Task: estimate the r2SCAN result for Ba₂TbReO₆ [Fm-3m, No. 225].
Answer: number of electrons in occupied 2p states per O atom 5.0 and O 2p-band center vs. EF (occupied states) -4.43 eV

Task: estimate the r2SCAN result for Mg₇Pt₂Au₂ [Imm2, No. 44].
Answer: number of electrons in occupied 5d states per Pt atom 9.5, Pt 5d-band center vs. EF (occupied states) -3.27 eV, number of electrons in occupied 5d states per Au atom 9.8 and Au 5d-band center vs. EF (occupied states) -5.07 eV

Q: What does r2SCAN give for K₂UHfN₄ [P2/m, No. 10]?
A: The number of electrons in occupied 3p states per K atom is 6.0, the K 3p-band center vs. VBM (occupied states) is -14.19 eV, the number of electrons in occupied 6d states per U atom is 2.0, the U 6d-band center vs. VBM (occupied states) is -3.11 eV, the number of electrons in occupied 5f states per U atom is 2.6 and the U 5f-band center vs. VBM (occupied states) is -1.63 eV.

Q: What does r2SCAN+rVV10 give for Rb3PaSn2Te6 [C2/m]?
A: The number of electrons in occupied 4p states per Rb atom is 6.0, the Rb 4p-band center vs. VBM (occupied states) is -11.51 eV, the number of electrons in occupied 6d states per Pa atom is 2.9, the number of electrons in occupied 5f states per Pa atom is 1.7, the Pa 5f-band center vs. VBM (occupied states) is -1.05 eV and the number of electrons in occupied 5s states per Sn atom is 1.9.